SG4 run on NaIn3As2Se2 (space group P-4m2, #115) finished: formation enthalpy = -0.4 eV/atom
DFT-PBEsol run on Mg2CuO2Cl2 (space group I4/mmm, #139) finished: formation enthalpy = -1.5 eV/atom